Compound  Symmetry  Case  Method  Remark  Result
Zn2AgMgSe4  I-42m, No. 121  Au_Zn defect, sublattice concentration 1/8  r2SCAN  -  average DOS within approximately ±0.4 eV of the Fermi level 0.521 states/eV per atom
ZrPbTl2S4  C2/c, No. 15  -  HSE06  -  calculated widest band gap in the vicinity of the Fermi level 1.510 eV; calculated E_gap (HOMO-LUMO) 1.510 eV
V2Se  P4/nmm, No. 129  two-dimensional crystal, thickness 1 layer  r2SCAN+D3(BJ)  -  formation energy from the elements -0.44 eV/atom
TlSe-type GaInTe2  -  Pb_In defect, sublattice concentration 1/8  SOGGA11  doubtful: it relaxed to a cell whose proportions differ from the given one's by over 8%  energy of substitution -0.14 eV
Bi2PoSe2  R3m, No. 160  two-dimensional crystal, thickness 1 layer  TASK  doubtful  E_vac − E_CBM 4.63 eV
Ti3SiO8  P2/m, No. 10  neutral Ti_Si defect, vs. pure elements, 48 atoms/cell  MACE-MPA-0 (machine-learned potential)  -  defect formation energy -1.41 eV
Hg4CdSeTe4  Imm2, No. 44  (010) surface, 6.8 Å slab  r2SCAN  -  E_vac − E_CBM 4.36 eV
Hf2Ti2Se5Te3  Pm  sheet, 3 layers  rVV10  -  energy of cleavage 0.42 J m-2
TaB2  P-3m1, No. 164  Ni_Ta defect, sublattice concentration 1/18  PBEsol  -  energy of substitution 1.25 eV
InNaK2Sb2  Cmce, No. 64  Pb_In defect, sublattice concentration 1/4  TASK  -  largest atomic spin magnetic moment 0.093 Bohr magnetons
alpha-MoB2  P6/mmm  Zn substituting for Mo, 1 in 8  PBEsol+D3(BJ)  -  average DOS within approximately ±0.4 eV of the Fermi level 0.411 states/eV per atom
Sr3P2  P-3m1, No. 164  (10-10) surface, 17.6 Å slab  HSE06  -  calculated band-gap energy 0.49 eV
Ir4Sb4Se3S  R3  -  HSE06  -  formation energy from the elements -0.67 eV/atom
TiFeSi  Pnma  (010) surface, 3.9 Å film  HSE06  -  average DOS within approximately ±0.2 eV of the Fermi level 0.557 states/eV per atom
AlIn3Sb4  P-1, No. 2  neutral H_i defect, vs. pure elements, 32 atoms/cell  r2SCAN  -  defect formation energy 0.77 eV
PtSSe  P-3m1  sheet, 4 layers  r2SCAN  -  E_vac − E_CBM 4.28 eV